Calculated properties

DFT (PBEsol) gives the (100) surface of Th2NSbO (I-4m2) (10.0 Å film) a surface energy γ of 1.47 J m-2. DFT (r2SCAN) predicts that neutral indium on the lanthanum site in CaLa2InO (P4/mmm, tetragonal) (30-atom host supercell) has a DOS within ~0.4 eV of EF of 0.550 states/eV per atom. DFT (r2SCAN) gives an antimony substitutional on copper in roquesite (CuInS2) (1/8 substitution) an average distance from the impurity site to the 4 nearest atoms of 2.739 angstrom and a change in average atomic volume of 3.390 %. optB88-vdW gives an iodine substitutional on selenium in Cs2AgNbSe4 (C2/c, monoclinic) (1/16 substitution) (remark: doubtful: it includes the strain energy of another functional's geometry) a substitution energy E_sub of 0.72 eV. DFT (PBEsol) predicts that V14PdIr (Pm-3m, cubic) has a cell volume per atom of 13.0 Å^3/atom. r²SCAN+rVV10 predicts that Y2Ga2ICl7 (P1) has a bulk modulus B0 of 9 GPa. DFT (PBEsol) gives FeBiO4 (I4_1md, tetragonal) (remark: without LO-TO splitting) a highest Γ-point phonon frequency of 608 1/cm. DFT (r2SCAN) gives Ga4Al2PBi4Sb (P1, triclinic) a DOS within ~0.4 eV of EF of 0.051 states/eV per atom and a mixing enthalpy with respect to R3 Ga4Al2PSb5 and R3 Ga4Al2PBi5 of -1.227 meV atom⁻¹. HSEsol gives the (10-10) surface of Ta2Ni3Zn (P63/mmc) (12.6 Å film) (remark: doubtful: it includes the strain energy of another functional's geometry) a surface energy γ of 2.82 J m-2. DFT (PBEsol) gives a rhenium substitutional on manganese in Mn3Co8Si5 (Pm-3m, cubic) (1/6 substitution) a substitution energy E_sub of 2.11 eV. hybrid DFT (HSE06) gives a film with its surfaces parallel to the (010) planes of Sc5HfZn6 (film thickness ~14 Å, {110}-oriented with respect to the parent cubic axes, Lu in place of the outermost Sc) a DOS within ~0.2 eV of EF of 0.720 states/eV per atom. DFT (r2SCAN) gives the (100) surface plane of NbWMo (C2/m, monoclinic) (t_film = 7.8 Å) a mean nearest-neighbour (NN) spacing of 2.638 angstrom, a film thickness t from the outermost nuclear positions of 6.409 angstrom and a minimum nearest-neighbour distance of 2.511 angstrom. PET-OMat-S (machine-learned potential) predicts that a barium substitutional on calcium in Sr5Ca2 (C2/m, monoclinic) (1/8 substitution) has a substitution energy E_sub of 0.01 eV. HSEsol predicts that the (11-20) surface of MgYAu2Zn2 (P-3m1) (4.4 Å film) has a calculated band gap Eg of 0.00 eV. DFT (LDA) predicts that LaZnAsN (P63mc) (remark: doubtful: it includes the strain energy of another functional's geometry) has an enthalpy of formation of -0.81 eV/atom. OFR2 gives Zr2Si2TeSe (P4mm, tetragonal) a DOS within ~0.4 eV of EF of 0.195 states/eV per atom. DFT (r2SCAN) predicts that the (11-20) surface of UBi2O6 (P-3m1) (7.7 Å film) has a surface energy γ of 0.52 J m-2. DFT (r2SCAN) gives Bi4SnSiO10 (Cm) (remark: doubtful: the cell and its end members may not have kept one structure) a mixing enthalpy with respect to Cmc21 Bi2SnO5 and Cmc21 Bi2SiO5 of 5.949 meV atom⁻¹. hybrid DFT (HSE06) predicts that Ga4As3Sb (I-42m, tetragonal) has a calculated widest gap in the density of states around EF of 1.017 eV and a calculated HOMO-LUMO energy gap ΔEHL of 1.017 eV. Experimentally, GaAs0.75Sb0.25 (alloy, F-43m) has a band gap of 1.08 eV (film, 300 K, photoemission). r²SCAN+D3(BJ) predicts that an atomically thin sheet of Ti2Sn3SSe9 (Cm, monoclinic) (1L nanosheet) has a DOS within ~0.2 eV of EF of 0.195 states/eV per atom. hybrid DFT (HSE06) predicts that neutral iridium on the zirconium site in Zr2IrPt3Si4 (P-4m2, tetragonal) (40-atom supercell, elemental reference states) (remark: doubtful: it includes the strain energy of another functional's geometry) has a formation energy of 4.50 eV. hybrid DFT (HSE06) predicts that TaNbPt4 (Cmmm) has a calculated band gap Eg of 0.00 eV. r²SCAN+rVV10 gives ZrNbSe3Te (Pm, monoclinic) a bulk modulus B0 of 37 GPa. HISS gives the (001) surface of ScAu8Ga2 (C2/m) (19.4 Å film) a calculated band gap Eg of 0.00 eV.